PBEsol on HSE06+D3(BJ) geometries predicts that a Se vacancy (charge 0; 1.6 Å into the monolayer WSe2 from the interface; nearest its centre are W at 2.5 Å, W at 2.5 Å and W at 2.6 Å) in a stack of amorphous HfO2 film on a monolayer of WSe2 (remark: atoms' shifts narrowly missed their lab check; one small model of the interface) has a defect-induced W 4f XPS binding energy shift in the initial-state approximation, averaged over 2 atoms located 2.5 Å from the center of the defect of 0.03 eV, a defect-induced W 4f BE shift in the initial-state approximation (one atom, 2.6 Å from the defect center) of 0.01 eV, a defect-induced Se 3d XPS binding energy shift in the initial-state approximation, averaged over 2 atoms located 3.1 Å from the center of the defect of 0.01 eV, a defect-induced Se 3d XPS binding energy shift in the initial-state approximation, averaged over 2 atoms located 3.2 Å from the center of the defect of 0.00 eV, a defect-induced Se 3d XPS binding energy shift in the initial-state approximation, averaged over 2 atoms located 3.3 Å from the center of the defect of 0.00 eV and a defect-induced Se 3d BE shift in the initial-state approximation (one atom, 3.5 Å from the defect center) of -0.07 eV.